## W in place of one Si atom in the top plane of the Si-terminated tetragonal WSi2(112) surface
rev-vdW-DF2 results
remark: this method missed its lab check on pure metals
substitution energy (W taken from solid W, Si returned to solid Si): 2.54 eV
segregation energy (from the like site 4.4 Å deep, negative if this site is favored): 0.24 eV

## Ru on Ta's site in amorphous Ta50C25N25, mean over sites
DFT (r2SCAN) results
remark: not checked against measurements; a learned potential made the glass
substitution energy (against bulk Ru and bulk Ta): 1.21 eV

## Mg in place of one Si atom 1.9 Å below the Si-terminated PtSi(011) surface, axes b < a < c
RPBE on rescaled rev-vdW-DF2 geometries results
remark: the same calculation in rev-vdW-DF2 missed its lab check on pure metals
substitution energy (Mg taken from solid Mg, Si returned to solid Si): 0.08 eV
segregation energy (from the like site 5.1 Å deep, negative if this site is favored): 0.50 eV

## one molybdenum atom incorporated on the nickel sublattice of NiSi at 4.0 Å below the Ni/Si-terminated (111) face, axes chosen so that b < a < c
rev-vdW-DF2 results
remark: this method missed its lab check on pure metals
substitution energy (Mo taken from solid Mo, Ni returned to ferromagnetic solid Ni): 1.42 eV

## substitutional Ru at the Mo site 1.2 Å below the Si-terminated (10-11) surface of hexagonal MoSi2
rev-vdW-DF2 results
remark: this method missed its lab check on pure metals
substitution energy (Ru taken from solid Ru, Mo returned to solid Mo): -0.34 eV
segregation energy (from the like site 4.6 Å deep, negative if this site is favored): -0.53 eV

## Mo in place of one Ru atom 0.2 Å below the Ru/Si-terminated CsCl-type RuSi(110) surface
r²SCAN+rVV10 on rescaled rev-vdW-DF2 geometries results
remark: the same calculation in rev-vdW-DF2 missed its lab check on pure metals
substitution energy (Mo taken from solid Mo, Ru returned to solid Ru): 1.09 eV
segregation energy (from the like site 4.2 Å deep, negative if this site is favored): -0.19 eV

## As_Rh in Rh(110) (site depth 1.2 Å), optimized geometry has As off its nominal site
BEEF-vdW on rescaled rev-vdW-DF2 geometries results
remark: the same calculation in rev-vdW-DF2 missed its lab check on pure metals
substitution energy (As taken from gaseous AsH3 minus 3/2 H2, Rh returned to solid Rh): -1.79 eV
segregation energy (from the like site 5.2 Å deep, negative if this site is favored): -0.85 eV

## Nb in place of one Ni atom 3.8 Å below the Si-terminated NiSi2(111) surface
rev-vdW-DF2 results
remark: this method missed its lab check on pure metals; a whole plane shifted sideways, so it may depend on the slab's size
substitution energy (Nb taken from solid Nb, Ni returned to ferromagnetic solid Ni): 2.45 eV